When the initial uptake of MoCl5 after the inhibitor ethanol (100 Pa; a layer with a one-molecule gap in each cell wherever it stays) on pristine Mo(110) against a β-Si3N4(0001) surface carrying 6.0 OH and 6.0 NH groups per nm² (10 Pa precursor partial pressure) is calculated with transition-state theory on rev-vdW-DF2//r2SCAN+rVV10 (no better than guessing on published processes) (remark: this method missed its lab check on sticking probabilities; first steps on ideal surfaces, not a film's selectivity; the slab has a lower form; this approach missed its lab check on selectivity; uptake on Mo(110) is rough; uptake on hydroxylated Si3N4 may be too high), the log10 of the uptake rate on Mo(110) over that on hydroxylated Si3N4 (250 °C) is 6.5, the log10 of the uptake rate on Mo(110) over that on hydroxylated Si3N4 (400 °C) is 6.0 and the log10 of the uptake rate on Mo(110) over that on hydroxylated Si3N4 (550 °C) is 5.7.